Crystal; Space group; Method; Remark; net spin moment [μB per atom]
hexagonal zirconium platinum antimonide (Zr6PtSb2); P-62m; r2SCAN; -; 0.00
Ta2N3; P63/mmc; r2SCAN; the magnetic order is undecided; 0.14
tetragonal barium palladium carbide (Ba2PdC4); I4/mmm; r2SCAN; -; 0.00
orthorhombic CaTi3VSiN3; Cmcm; r2SCAN; -; 0.00
NaNd2FeO6; P21; r2SCAN+U; 4f moments left out; 0.00
CsNi20N4; P4/mmm; r2SCAN; the magnetic order is undecided; 0.34
HfAuIn; F-43m; PBEsol; -; 0.00
Mg31TiIrV15O72; P3; r2SCAN; -; 0.00
orthorhombic manganese bismuth telluride (Mn2BiTe); Pmma; r2SCAN; -; 0.00
orthorhombic copper tungsten oxide (CuWO4); Cmmm; r2SCAN+U; -; 0.00
tetragonal sodium zinc germanide (NaZnGe); P4/nmm; r2SCAN; -; 0.00
tetragonal potassium copper phosphide (K2Cu6P5); I4/mmm; r2SCAN; -; 0.00
SrZrGeO5; C2/c; r2SCAN; -; 0.00
hexagonal thallium zirconium telluride (TlZr4Te5); P63/mmc; r2SCAN+rVV10; -; 0.00
trigonal potassium molybdenum oxide (K3MoO5); P-3m1; r2SCAN+U; -; 0.00
orthorhombic BaVO3Br; Pnma; r2SCAN; -; 0.00
rhombohedral aluminum vanadium oxide (AlV3O6); R-3; r2SCAN; -; 0.00
orthorhombic cesium tin selenide (Cs4SnSe4); Pnma; r2SCAN; -; 0.00
orthorhombic intermetallic Sr3Sn; Pnma; r2SCAN; -; 0.00
cubic protactinium iron phosphide (PaFe4P12); Im-3; r2SCAN; -; 0.06
monoclinic potassium lanthanum bismuth telluride (K5LaBi4Te10); C2/m; r2SCAN+rVV10; -; 0.00
tetragonal Ba2LaSi2O2N2F5; I-4; r2SCAN; -; 0.00
tetragonal ZnSeO4; I-4; r2SCAN; -; 0.00
orthorhombic intermetallic CsBaAu3; Pmma; r2SCAN; -; 0.00